First-principles data

At the MACE-MPA-0 (machine-learned potential) level, Ni2AuIn2 in P4/mbm shows a bulk modulus of 93 GPa.
At the r²SCAN level, a Mg3Ru(100) slab in I4/mmm (thickness t = 4.1 Å) shows a density of states N(E) averaged over approximately E_F ± 0.2 eV of 0.732 states/eV per atom.
According to HSE06, a sheet of ordered ScAsS0.5Te2.5 (remark: doubtful) has an ionisation energy of 5.19 eV.
According to HSE06, a (110) film of MgTiCuIn (≈11 Å thick, In → Ga substitution at the outermost In sites) has a calculated band-gap energy of 0.00 eV.
According to HISS, a LaPtAlSi2(100) slab in I4mm (thickness t = 6.5 Å) has a calculated band-gap energy of 0.00 eV.
At the PBEsol level, a TaNbWRu(110) slab in F-43m (thickness t = 9.0 Å) shows a work function φ of 4.69 eV.
At the r²SCAN level, a Nb5V(110) slab in C2/m (thickness t = 12.2 Å) shows a mean NN distance of 2.656 angstrom, a film thickness t from the outermost nuclear positions of 10.93 angstrom and a shortest nearest-neighbor distance of 2.596 angstrom.
According to r²SCAN, a sheet of TiS2 in C2/m (number of layers: 4) has an electron affinity χ of 5.90 eV.
According to HISS, the (010) surface of Mg2GeSiO6 in P21/c (10.1 Å film) (remark: doubtful: it includes the strain energy of another functional's geometry) has a γ_surf of 1.51 J/m^2.
According to PET-MAD-S 1.6 (machine-learned potential), Rb2WClI3Br2 in Cm (remark: doubtful: the cell and its end members may not have kept one structure) has a mixing energy relative to Rb2WClBr5 and Rb2WClI5 in the I4mm structure of -0.196 meV per atom.
According to PET-OMat-S (machine-learned potential), Ba2Pd6CuP in R-3m has a Voigt–Reuss–Hill shear modulus of 19.37 GPa, an E_Hill of 53.81 GPa, a c11 of 113.7 GPa, a c12 of 64.52 GPa, a c13 of 66.07 GPa and a c33 of 108.5 GPa.
At the r²SCAN level, neutral Sc on the In site (site 3 of 3) in ordered Sc0.25In0.375Ga0.375N in P3m1 (supercell size: 48 atoms, reference: pure elements) shows an E_f of -3.67 eV.